Computed values

the Ti5AlSn2(101) surface [I4/mcm] (11.5 Å film) was studied in PBEsol, where its workfunction equals 3.92 eV. Within r2SCAN, a neutral Ge vacancy (site 3 of 6) in ordered Sn0.25Ge0.75 [R3m] (32-atom cell) is found to have an average displacement of first-nearest-neighbor atoms away from the defect site of -0.073 Å and a maximum host-atom displacement of 0.440 Å.